We ran DFT-HSE06 on the (001) ZnSiAsP surface (Cc) (terminated by a half layer of AsP over ZnSi, from the bulk band edges) and found that its valence band maximum below the vacuum level is 5.86 eV. We ran r2SCAN+U+rVV10 on cobalt(IV) oxide (CoO2) (C2/m) and found that its E_exfol is 22.7 meV/Å^2, its exfoliation energy is 51 meV atom⁻¹, its single-layer ionization energy (IE) is 8.69 eV and its electron affinity (EA) of a single layer is 7.14 eV. We ran r2SCAN with HSE06 band edges on interstitial H in MgZnSeS (P3m1) (in the growth that favours it most) and found that its formation energy ΔEf with the Fermi level at the center of the bandgap is 1.40 eV. We ran r2SCAN with HSE06 band edges on Sr_{Nd} in double perovskite Sr2NdTaO6 and found that its zero-phonon line (ZPL) for electron capture at q = 0 is 4.20 eV, its Franck-Condon shift dFC for capture of an electron by a center of charge 0 is 1.38 eV, its mean phonon energy of the q → q − 1 electron-capture transition with q = 0 is 49 meV, its lower limit on the Huang–Rhys factor for electron capture by a center of charge 0 is 28.2, its classical NMP barrier (e⁻ capture, initial charge state 0) is 1.44 eV and its luminescence band maximum for radiative capture of an electron by the defect with charge 0 is 2.82 eV. When an isolated Y solute atom in L10 iron platinum is calculated with DFT-r2SCAN (remark: it replaces Fe), the E_sol at the solubility limit is 1.59 eV and the volume difference relative to the pure host is 12.8 Å³ per solute atom. When GeMoO4 (I41md) is calculated with DFT-r2SCAN, the magnetisation μ0M is 0.37 T and the spin polarization at the Fermi level is 100 %. We ran DFT-HSE06 on v_{Zn} in CsTmZnTe3 (Cmcm) (remark: 4f levels left out) and found that its transition level ε(1-/2-) measured from the VBM is 0.43 eV and its transition level ε(1-/2-) measured down from the CBM is 1.66 eV. We ran DFT-r2SCAN on a dilute Mg solute in NiCu3 (Pm-3m) (remark: it replaces Cu) and found that its E_sol at the solubility limit is 0.20 eV and its volume difference relative to the pure host is 4.6 Å³ per solute atom. We ran DFT-HSE06 on K_{Ba} in BaAgSF (P4/nmm) and found that its transition level ε(0/1-) measured from the VBM is 0.07 eV and its transition level ε(0/1-) measured down from the CBM is 2.45 eV. We ran DFT-r2SCAN on the (111) Heusler ScCu2In surface (terminated by Sc over Cu and, on the other side, terminated by Cu over In) and found that its average surface energy of the two slab faces is 1.54 J m⁻² and its average isotropic surface stress (positive = tensile) is 1.9 N/m. We ran DFT-r2SCAN on the (100) antiperovskite Mn3SnN surface (terminated by MnSn over Mn2N) and found that its E_vac − EF is 4.31 eV. When the (11-20) La3MnGaS7 surface (P63) (terminated by La over LaS2, from the bulk band edges) is calculated with DFT-r2SCAN, the E_vac − E_CBM is 1.90 eV. When a disordered solid solution of NiMo0.375W0.625O4 (P2/c) is calculated with r2SCAN+U, the E_form is -1.87 eV atom⁻¹. We ran DFT-r2SCAN on the (11-1) La2Ti3O9 surface (C2/m) (terminated by a half layer of O over LaTi2O2, 4 O and La2Ti2O2) and found that its average surface energy of the two slab faces is 1.22 J m⁻² and its average isotropic surface stress (positive = tensile) is 0.2 N/m. We ran DFT-r2SCAN on a (001)-oriented surface of potassium hydrogen phosphoramidate (KPO3NH3) (P21/c) (terminated by K over O, from the bulk band edges) and found that its E_vac − E_CBM is 0.19 eV. We ran DFT-r2SCAN on the (100) HfGe2O6 surface (C2/c) (terminated by O over O and Ge, from the bulk band edges) and found that its E_vac − E_CBM is 3.69 eV. When O_{i} in Al2MoO6 (P42/mnm) (at the defect's most favorable μ limit) is calculated with r2SCAN with HSE06 band edges (remark: further charges may be stable), the formation energy ΔEf with the Fermi level at the center of the bandgap is 3.84 eV. When Cl_{O} in strontium orthogermanate (Sr2GeO4) (Fddd) is calculated with r2SCAN with HSE06 band edges, the transition level ε(1+/1-) measured from the VBM is 4.03 eV and the transition level ε(1+/1-) measured down from the CBM is 1.20 eV. We ran r2SCAN+rVV10 with HSE06 band edges on Se on S's site in Si2SeS3 (Cm) (site 2a at 0.62 0 0.32) and found that its zero-phonon line (ZPL) for electron capture at q = +1 is 3.30 eV, its Franck-Condon shift dFC for capture of an electron by a center of charge +1 is 0.54 eV, its mean phonon energy of the q → q − 1 electron-capture transition with q = +1 is 39 meV, its classical NMP barrier (e⁻ capture, initial charge state +1) is 3.55 eV, its luminescence band maximum for radiative capture of an electron by the defect with charge +1 is 2.76 eV and its PL FWHM (300 K, electron capture, initial charge +1) is 0.43 eV. When v_{S} in tetradymite Bi2Te2S (at the defect's most favorable μ limit) is calculated with r2SCAN+rVV10 with HSE06 band edges (remark: further charges may be stable), the formation energy ΔEf with the Fermi level at the center of the bandgap is 0.88 eV. When v_{Ge} in SrGe2P2 (P42mc) (Wyckoff position 4e (0.33, 0.5, 0.37), at the chemical potential limit most favorable to the defect) is calculated with r2SCAN with HSE06 band edges (remark: further charges may be stable), the ΔEf(q = +2) with the Fermi energy at the VBM is 1.07 eV, the ΔEf(q = +1) with the Fermi energy at the VBM is 1.10 eV, the ΔEf(q = 0) with the Fermi energy at the VBM is 1.27 eV, the ΔEf(q = -2) with the Fermi energy at the VBM is 3.82 eV, the ΔEf(q = -3) with the Fermi energy at the VBM is 4.73 eV and the ΔEf(q = -4) with the Fermi energy at the VBM is 5.63 eV. We ran DFT-HSE06 on an Y_{Al}-C_{Al} pair in α-aluminium oxide and found that its pair binding energy (positive = bound) for EF at midgap is 0.51 eV and its pair binding energy (positive = bound) for neutral pair from neutral constituents is 0.58 eV. We ran r2SCAN with HSE06 band edges on F_{O} in y-YDS (4f position, fractional coordinates 0.33, 0.08, 0.59, optimal growth conditions for forming this defect) (remark: further charges may be stable) and found that its formation energy ΔEf with the Fermi level at the center of the bandgap is 0.52 eV. When Al_{Si} in silicon(IV) selenide (SiSe2) (I-42d) is calculated with r2SCAN+rVV10 with HSE06 band edges (remark: further charges may be stable), the number of singly occupied orbitals in the 0 charge state is 1 and the number of singly occupied orbitals in the -1 charge state is 0.00. We ran DFT-r2SCAN on a N_{O}-Ga_{Sn} pair in rutile stannic oxide (P42/mnm) (remark: Ga_Sn–N_O(+4) may not be converged; N_O(+4) may not be converged; the host may rearrange around N_O(+4)) and found that its pair binding energy (positive = bound) for Ga_{Sn}× + N_{O}•••• → (Ga_{Sn}-N_{O})•••• is 4.02 eV. We ran DFT-HSE06 on Ge_{B} in LBGO (LaGeBO5) (P31) and found that its transition level ε(1+/1-) measured from the VBM is 3.90 eV and its transition level ε(1+/1-) measured down from the CBM is 2.19 eV. We ran DFT-HSE06 on interstitial Sc in Y3ScO6 (Ia-3) and found that its transition level ε(0/1-) measured from the VBM is 4.88 eV, its transition level ε(0/1-) measured down from the CBM is 0.48 eV, its transition level ε(1-/2-) measured from the VBM is 5.21 eV and its transition level ε(1-/2-) measured down from the CBM is 0.16 eV. We ran r2SCAN with HSE06 band edges on Li_{Zn} in Mg3ZnO4 (Pm-3m) (at the defect's most favorable μ limit) (remark: further charges may be stable) and found that its formation energy ΔEf with the Fermi level at the center of the bandgap is -0.88 eV. We ran r2SCAN with HSE06 band edges on Lu_{Ga} in Lu5GaS9 (P-1) and found that its zero-phonon line (ZPL) for electron capture at q = +1 is 1.89 eV, its Franck-Condon shift dFC for capture of an electron by a center of charge +1 is 0.63 eV, its luminescence band maximum for radiative capture of an electron by the defect with charge +1 is 1.26 eV and its PL FWHM (300 K, electron capture, initial charge +1) is 0.44 eV. When MgNb3O8 (Cm) is calculated with DFT-r2SCAN, the E_hull is 56 meV atom⁻¹, the energy of cohesion is 6.53 eV atom⁻¹ and the volumetric mass density is 4.48 g cm⁻³. When Pm on Sr's site in SrZnAsF (P4/nmm) (in the growth that favours it most) is calculated with r2SCAN with HSE06 band edges (remark: further charges may be stable), the formation energy ΔEf with the Fermi level at the center of the bandgap is 0.34 eV. When Va_{V}× in V5Se4 (C2/m) (Wyckoff position 4i (0.41, 0, 0.07), V-rich limit) is calculated with DFT-r2SCAN, the unrelaxed defect formation energy is 0.69 eV and the ΔM_tot is 2.7 μB.